Relaxed structures from a DFT study of interstitial C at the C core of the 90° Shockley partial in SiC (F-43m)

They can include metastable forms and reference structures, such as a clean host or a free molecule. Learned potentials proposed many of the starting structures, and made any amorphous part.

The defect in the dipole's cell (C289Si288, charge +2), relaxed in r2SCAN:
577
Lattice="15.0888 -15.1411 0.0158 16.9147 15.1411 -0.0209 0 0 12.3218" pbc="T T T"
C 8.444 -7.88 0.013
C 13.826 -7.882 0.007
C 19.139 -7.867 0.005
Si 15.61 -7.254 0.007
C 15.647 -5.362 0.009
C 20.931 -5.377 0.011
Si 22.702 -4.791 0.021
Si 6.602 -4.694 0.009
Si 12.09 -4.714 0.003
Si 17.431 -4.735 0.008
C 22.762 -2.896 0.027
C 6.526 -2.804 0.005
C 12.193 -2.823 0.004
C 17.541 -2.842 0.01
Si 2.881 -2.195 0.008
Si 14.027 -2.197 0.008
Si 19.334 -2.221 -0.001
C 2.621 -0.308 0.03
C 14.286 -0.314 0.011
Si 0.82 0.322 0
Si 16.078 0.326 0
Si 6.052 0.361 0.017
C 16.272 2.213 0.006
C 11.067 2.347 -0.004
Si 23.543 2.779 0.034
Si 12.818 2.898 0.004
Si 18.067 2.85 0
C 18.15 4.736 0.005
C 23.55 4.688 0.02
C 12.866 4.764 0.008
Si 25.357 5.34 -0.003
Si 14.626 5.378 0.005
Si 19.943 5.363 0.005
C 9.341 7.244 -0.001
C 14.638 7.255 0.005
C 19.966 7.255 0.002
Si 11.111 7.837 0.012
Si 16.401 7.889 -0.001
Si 21.756 7.891 0.004
C 11.094 9.7 0.027
C 16.367 9.775 -0.008
C 21.733 9.789 -0.006
Si 12.841 10.347 -0.007
Si 18.132 10.411 -0.01
Si 24.538 -2.342 0.124
Si 10.907 0.501 0.143
C 25.093 -0.526 0.505
Si 8.809 0.506 1.17
C 26.605 -0.503 1.285
C 9.41 -2.733 1.45
C 13.057 -12.935 1.539
Si 14.822 -12.293 1.546
C 14.741 -10.405 1.547
C 20.032 -10.364 1.532
Si 11.14 -9.798 1.547
Si 16.51 -9.77 1.547
C 11.132 -7.885 1.545
C 16.494 -7.882 1.547
C 21.777 -7.877 1.541
Si 12.933 -7.252 1.547
Si 18.264 -7.251 1.546
C 12.967 -5.352 1.549
C 18.296 -5.364 1.549
C 7.551 -5.299 1.546
Si 20.068 -4.753 1.548
Si 9.368 -4.66 1.508
Si 14.77 -4.73 1.549
Si 26.998 -2.336 1.527
Si 11.334 -2.152 1.529
Si 16.687 -2.205 1.545
C 22.204 -0.36 1.527
C 16.927 -0.317 1.536
Si 18.735 0.319 1.499
Si 30.188 0.313 1.5
C 3.263 2.23 1.532
C 13.643 2.22 1.546
C 18.955 2.202 1.536
C 8.446 2.32 1.469
Si 26.295 2.744 1.533
Si 20.78 2.824 1.528
Si 4.984 2.904 1.517
Si 10.197 2.946 1.528
Si 15.416 2.853 1.546
C 15.493 4.738 1.545
C 20.844 4.714 1.545
C 26.248 4.67 1.532
C 10.219 4.796 1.541
Si 6.697 5.401 1.51
Si 11.989 5.377 1.546
Si 17.269 5.372 1.544
C 17.291 7.261 1.541
C 22.668 7.25 1.547
Si 13.751 7.87 1.545
Si 19.07 7.894 1.539
C 13.719 9.749 1.541
C 19.043 9.788 1.533
Si 15.471 10.394 1.531
Si 20.824 10.432 1.533
C 15.378 12.28 1.515
Si 17.119 12.931 1.518
C 16.894 14.822 1.514
Si 23.547 -7.297 1.553
Si 7.546 -7.228 1.556
C 23.547 -5.437 1.562
Si 25.312 -4.878 1.597
C 25.302 -3.034 1.65
C 20.161 -2.86 1.551
C 3.828 -2.814 1.553
C 14.877 -2.836 1.553
Si 21.932 -2.266 1.551
Si 5.613 -2.144 1.567
C 5.339 -0.257 1.613
C 11.751 -0.3 1.593
Si 3.486 0.344 1.562
Si 13.49 0.329 1.564
C 24.395 2.121 1.627
Si 22.653 5.335 1.561
C 11.991 7.242 1.554
Si 23.992 0.287 1.664
C 9.089 -0.278 2.895
Si 27.43 0.267 2.945
Si 8.6 -2.105 3.022
C 29.29 -0.337 3.001
Si 21.259 0.335 2.963
Si 7.577 2.948 3.017
C 7.58 4.804 3.045
Si 14.482 12.915 3.046
C 15.719 -12.925 3.085
Si 17.47 -12.285 3.091
C 12.053 -10.422 3.085
C 17.398 -10.399 3.087
Si 13.84 -9.78 3.086
Si 19.153 -9.759 3.082
C 8.442 -7.887 3.093
C 13.825 -7.886 3.086
C 19.136 -7.882 3.086
Si 15.609 -7.257 3.087
Si 20.899 -7.273 3.084
Si 10.239 -7.229 3.082
C 15.645 -5.365 3.088
C 20.91 -5.401 3.093
C 10.257 -5.304 3.071
Si 22.676 -4.845 3.097
Si 12.08 -4.704 3.088
Si 17.427 -4.737 3.087
Si 6.654 -4.637 3.092
C 22.706 -2.97 3.109
C 27.859 -2.903 3.088
C 12.162 -2.806 3.099
C 17.531 -2.846 3.088
C 6.648 -2.671 3.091
Si 2.873 -2.198 3.085
Si 14.016 -2.192 3.094
Si 19.309 -2.229 3.078
C 2.629 -0.307 3.085
C 14.287 -0.308 3.116
C 19.526 -0.334 3.073
Si 0.832 0.324 3.065
Si 10.858 0.346 3.094
Si 16.085 0.326 3.092
C 11.012 2.237 3.063
C 16.278 2.212 3.084
C 21.647 2.164 3.111
C 27.246 2.163 3.053
C 5.822 2.353 3.069
Si 18.071 2.848 3.079
Si 29.047 2.823 3.053
Si 12.784 2.854 3.08
C 12.846 4.734 3.086
C 18.156 4.736 3.081
C 23.546 4.672 3.122
Si 25.356 5.333 3.079
Si 9.343 5.397 3.076
Si 14.616 5.362 3.084
Si 19.949 5.365 3.084
C 14.63 7.244 3.084
C 9.34 7.256 3.084
C 19.977 7.265 3.079
Si 11.113 7.838 3.1
Si 16.397 7.883 3.079
Si 21.771 7.907 3.082
C 11.098 9.697 3.121
C 16.364 9.77 3.072
C 21.764 9.827 3.073
Si 12.839 10.352 3.086
Si 18.129 10.407 3.07
C 18.031 12.296 3.059
Si 24.461 -2.484 3.181
Si 6.016 0.502 3.215
Si 23.534 2.763 3.166
C 24.278 -0.546 3.41
C 23.234 -0.403 4.167
Si 8.106 0.511 4.253
C 13.042 -12.94 4.617
Si 14.817 -12.299 4.624
C 14.737 -10.41 4.627
C 20.031 -10.361 4.632
Si 11.157 -9.777 4.626
Si 16.507 -9.775 4.628
C 11.14 -7.874 4.621
C 16.489 -7.887 4.628
C 21.78 -7.875 4.624
Si 18.257 -7.259 4.627
Si 23.55 -7.288 4.64
Si 7.544 -7.232 4.634
Si 12.937 -7.248 4.625
C 12.97 -5.353 4.624
C 18.282 -5.375 4.63
C 23.551 -5.42 4.648
C 7.55 -5.304 4.631
Si 20.048 -4.784 4.634
Si 9.364 -4.664 4.623
Si 14.771 -4.731 4.627
C 20.109 -2.892 4.637
C 3.811 -2.833 4.62
C 14.879 -2.842 4.629
C 9.402 -2.737 4.62
Si 26.998 -2.283 4.629
Si 16.682 -2.206 4.629
Si 5.579 -2.145 4.627
C 22.009 -0.446 4.635
C 26.808 -0.383 4.559
C 16.919 -0.32 4.628
Si 3.424 0.335 4.644
Si 18.697 0.325 4.626
Si 30.172 0.31 4.562
C 3.256 2.23 4.621
C 13.632 2.22 4.625
C 18.934 2.206 4.626
C 8.437 2.322 4.551
Si 15.414 2.848 4.623
Si 20.747 2.835 4.636
Si 26.361 2.826 4.623
Si 4.98 2.91 4.62
Si 10.192 2.9 4.601
C 15.491 4.734 4.624
C 20.834 4.722 4.63
C 26.279 4.713 4.617
C 10.216 4.768 4.611
Si 22.643 5.341 4.646
Si 6.7 5.4 4.596
Si 11.984 5.367 4.628
Si 17.269 5.368 4.622
C 11.99 7.235 4.637
C 17.29 7.256 4.619
C 22.664 7.253 4.626
Si 13.752 7.863 4.625
Si 19.069 7.889 4.619
C 13.722 9.74 4.621
C 19.039 9.78 4.61
Si 15.471 10.394 4.61
Si 20.818 10.422 4.611
C 15.378 12.285 4.594
Si 17.121 12.931 4.596
C 16.898 14.824 4.578
Si 25.317 -4.844 4.682
C 25.3 -2.971 4.724
Si 21.869 -2.428 4.655
Si 11.29 -2.155 4.654
C 5.166 -0.283 4.681
C 11.569 -0.27 4.698
Si 13.425 0.339 4.652
C 24.556 2.127 4.728
Si 25.15 0.339 5.029
C 7.826 -0.284 5.961
Si 8.32 -2.138 6.094
C 29.394 -0.344 6.126
Si 27.627 0.263 6.101
C 5.874 2.257 6.145
Si 29.057 2.834 6.149
Si 7.587 2.934 6.104
C 7.579 4.792 6.13
Si 9.345 5.385 6.15
Si 18.133 10.41 6.15
C 18.037 12.298 6.141
Si 14.493 12.901 6.14
C 15.712 -12.927 6.167
Si 17.463 -12.285 6.171
C 12.055 -10.416 6.168
C 17.397 -10.397 6.169
Si 13.841 -9.777 6.169
Si 19.149 -9.744 6.165
C 8.441 -7.886 6.175
C 13.823 -7.884 6.168
C 19.138 -7.868 6.167
Si 15.607 -7.256 6.169
Si 20.906 -7.261 6.167
Si 10.241 -7.24 6.163
C 15.64 -5.365 6.171
C 20.928 -5.379 6.173
C 10.27 -5.331 6.151
Si 22.703 -4.804 6.194
Si 6.602 -4.695 6.17
Si 12.088 -4.716 6.164
Si 17.422 -4.738 6.173
C 22.755 -2.894 6.198
C 27.862 -2.922 6.163
C 6.526 -2.805 6.165
C 12.19 -2.825 6.164
C 17.521 -2.846 6.173
Si 2.882 -2.195 6.168
Si 14.023 -2.199 6.169
Si 19.298 -2.222 6.185
C 2.622 -0.308 6.19
C 14.282 -0.316 6.17
C 19.528 -0.329 6.164
Si 0.822 0.322 6.161
Si 16.07 0.324 6.165
Si 21.297 0.313 6.227
Si 6.052 0.361 6.177
C 16.269 2.21 6.166
C 21.648 2.165 6.161
C 27.267 2.153 6.158
C 11.069 2.346 6.156
Si 18.062 2.85 6.168
Si 23.525 2.754 6.233
Si 12.82 2.897 6.165
C 18.149 4.735 6.166
C 23.542 4.672 6.184
C 12.867 4.763 6.168
Si 25.35 5.333 6.164
Si 14.628 5.377 6.166
Si 19.941 5.363 6.169
C 9.342 7.244 6.159
C 14.638 7.254 6.165
C 19.966 7.255 6.162
Si 11.109 7.844 6.179
Si 16.402 7.888 6.159
Si 21.756 7.889 6.164
C 11.09 9.713 6.204
C 16.368 9.774 6.152
C 21.733 9.787 6.154
Si 12.842 10.347 6.162
Si 24.536 -2.332 6.32
Si 10.909 0.5 6.302
C 25.072 -0.497 6.767
Si 8.81 0.505 7.33
C 26.609 -0.499 7.469
C 9.409 -2.733 7.611
C 8.447 2.32 7.629
C 13.058 -12.936 7.701
Si 14.823 -12.293 7.708
C 14.741 -10.405 7.708
C 20.032 -10.366 7.693
Si 11.135 -9.801 7.71
Si 16.509 -9.771 7.709
C 11.13 -7.888 7.706
C 16.492 -7.884 7.708
C 21.778 -7.88 7.702
Si 12.93 -7.254 7.709
Si 18.26 -7.253 7.709
Si 23.548 -7.3 7.714
Si 7.545 -7.229 7.718
C 12.964 -5.354 7.711
C 18.29 -5.369 7.71
C 23.547 -5.445 7.724
C 7.55 -5.299 7.706
Si 20.06 -4.759 7.716
Si 9.367 -4.661 7.669
Si 14.766 -4.732 7.712
C 20.141 -2.869 7.711
C 3.829 -2.814 7.713
C 14.869 -2.838 7.716
Si 21.908 -2.277 7.734
Si 26.982 -2.336 7.707
Si 11.333 -2.153 7.691
Si 16.675 -2.206 7.716
Si 5.614 -2.144 7.728
C 22.142 -0.383 7.679
C 16.895 -0.317 7.713
Si 3.487 0.343 7.723
Si 13.489 0.327 7.727
Si 18.687 0.321 7.711
Si 30.202 0.314 7.672
C 3.263 2.229 7.693
C 13.643 2.218 7.707
C 18.939 2.205 7.708
Si 26.275 2.735 7.709
Si 20.765 2.83 7.724
Si 4.984 2.903 7.678
Si 10.197 2.945 7.688
Si 15.416 2.851 7.71
C 15.493 4.736 7.706
C 20.838 4.72 7.711
C 26.242 4.665 7.695
C 10.219 4.796 7.701
Si 22.649 5.333 7.727
Si 6.698 5.4 7.671
Si 11.989 5.377 7.707
Si 17.269 5.372 7.706
C 11.992 7.241 7.715
C 17.291 7.26 7.701
C 22.667 7.25 7.707
Si 13.752 7.868 7.706
Si 19.071 7.895 7.7
C 13.722 9.746 7.704
C 19.044 9.788 7.693
Si 15.473 10.392 7.693
Si 20.824 10.432 7.693
C 15.383 12.277 7.679
Si 17.123 12.929 7.68
C 16.903 14.821 7.677
Si 25.299 -4.846 7.781
C 5.34 -0.257 7.774
C 11.75 -0.301 7.754
C 24.375 2.103 7.809
C 25.271 -2.995 7.859
Si 23.904 0.241 8.023
C 9.089 -0.278 9.056
Si 27.432 0.269 9.11
C 15.719 -12.926 9.246
C 12.053 -10.421 9.246
C 17.397 -10.401 9.248
Si 13.839 -9.78 9.247
Si 19.151 -9.762 9.244
C 13.825 -7.887 9.247
C 19.133 -7.887 9.246
Si 15.608 -7.257 9.248
Si 20.895 -7.277 9.245
Si 10.238 -7.229 9.244
C 15.645 -5.366 9.249
C 10.256 -5.304 9.232
C 27.86 -2.908 9.249
Si 2.875 -2.198 9.247
Si 8.6 -2.105 9.183
C 2.631 -0.307 9.247
C 19.53 -0.332 9.239
C 29.296 -0.337 9.161
Si 0.836 0.324 9.229
Si 21.322 0.276 9.216
C 11.012 2.237 9.224
C 27.25 2.164 9.214
C 5.822 2.353 9.23
Si 29.043 2.824 9.215
Si 7.577 2.947 9.178
Si 12.784 2.853 9.241
C 12.846 4.733 9.245
C 18.153 4.74 9.246
C 7.58 4.803 9.206
Si 25.353 5.333 9.244
Si 9.343 5.397 9.237
Si 14.616 5.362 9.245
Si 19.947 5.37 9.25
C 14.632 7.243 9.244
C 9.341 7.253 9.245
C 19.976 7.269 9.242
Si 16.398 7.882 9.241
Si 21.771 7.909 9.243
C 16.366 9.769 9.234
C 21.764 9.829 9.233
Si 12.838 10.351 9.247
Si 18.13 10.407 9.231
C 18.033 12.295 9.221
Si 14.481 12.914 9.208
Si 17.47 -12.286 9.252
C 8.442 -7.884 9.254
C 20.904 -5.415 9.251
Si 22.669 -4.851 9.257
Si 12.079 -4.704 9.25
Si 17.427 -4.737 9.251
Si 6.654 -4.636 9.252
C 22.677 -3.02 9.253
C 12.16 -2.806 9.262
C 17.529 -2.847 9.251
C 6.648 -2.67 9.252
Si 14.013 -2.192 9.26
Si 19.313 -2.223 9.253
C 14.28 -0.308 9.285
Si 10.858 0.346 9.256
Si 16.075 0.326 9.268
C 16.274 2.213 9.25
C 21.649 2.161 9.267
Si 23.527 2.766 9.34
Si 18.068 2.851 9.251
C 23.544 4.682 9.285
Si 11.112 7.84 9.259
C 11.098 9.696 9.28
Si 24.361 -2.354 9.411
Si 6.016 0.502 9.376
C 23.849 -0.516 9.866
Si 8.106 0.511 10.414
C 22.313 -0.501 10.58
C 26.76 -0.382 10.679
Si 30.169 0.31 10.724
C 8.437 2.322 10.713
C 16.898 14.824 10.74
C 13.044 -12.938 10.776
Si 14.817 -12.299 10.785
C 14.737 -10.409 10.788
C 20.031 -10.362 10.793
Si 11.155 -9.777 10.786
Si 16.507 -9.774 10.788
C 11.142 -7.872 10.782
C 16.49 -7.886 10.789
C 21.779 -7.878 10.785
Si 18.259 -7.256 10.786
Si 23.548 -7.287 10.8
Si 7.545 -7.228 10.795
Si 12.938 -7.247 10.786
C 12.972 -5.352 10.785
C 18.288 -5.374 10.79
C 23.548 -5.427 10.807
C 7.55 -5.302 10.792
Si 20.059 -4.769 10.789
Si 25.309 -4.838 10.83
Si 9.365 -4.662 10.784
Si 14.773 -4.73 10.789
C 20.138 -2.89 10.791
C 3.812 -2.832 10.782
C 14.883 -2.84 10.792
C 9.401 -2.736 10.781
Si 21.906 -2.33 10.776
Si 26.977 -2.277 10.773
Si 11.29 -2.154 10.816
Si 16.69 -2.204 10.792
Si 5.579 -2.145 10.788
C 5.167 -0.283 10.843
C 16.931 -0.317 10.796
Si 3.425 0.335 10.806
Si 13.421 0.34 10.818
Si 18.727 0.321 10.782
C 3.256 2.229 10.782
C 13.63 2.221 10.788
C 18.942 2.208 10.789
Si 20.763 2.831 10.788
Si 26.349 2.815 10.786
Si 4.98 2.909 10.781
Si 10.191 2.9 10.762
Si 15.412 2.85 10.787
C 15.49 4.736 10.787
C 20.836 4.725 10.791
C 26.282 4.713 10.777
C 10.215 4.768 10.772
Si 6.699 5.399 10.757
Si 11.984 5.365 10.787
Si 17.268 5.37 10.785
Si 22.644 5.35 10.803
C 11.991 7.231 10.794
C 17.289 7.258 10.782
C 22.664 7.26 10.788
Si 13.752 7.862 10.784
Si 19.069 7.891 10.781
C 13.724 9.738 10.78
C 19.04 9.781 10.772
Si 15.471 10.394 10.771
Si 20.818 10.423 10.772
C 15.38 12.285 10.753
Si 17.121 12.932 10.757
C 25.291 -2.983 10.872
C 11.566 -0.269 10.861
C 24.563 2.141 10.885
Si 25.02 0.26 11.049
C 7.827 -0.284 12.123
Si 21.508 0.271 12.215
Si 27.588 0.265 12.219
C 15.712 -12.926 12.328
Si 17.463 -12.284 12.332
C 12.058 -10.413 12.328
C 17.397 -10.396 12.329
Si 13.843 -9.776 12.329
Si 19.15 -9.743 12.325
Si 20.907 -7.256 12.325
Si 10.244 -7.237 12.323
C 10.273 -5.328 12.312
C 27.861 -2.922 12.308
Si 8.32 -2.137 12.255
C 19.638 -0.335 12.282
C 29.372 -0.34 12.277
C 21.689 2.164 12.304
C 27.275 2.157 12.313
C 5.874 2.257 12.306
Si 29.056 2.834 12.307
Si 7.587 2.934 12.265
C 7.579 4.792 12.292
Si 9.344 5.385 12.311
C 18.036 12.299 12.302
Si 14.488 12.906 12.292
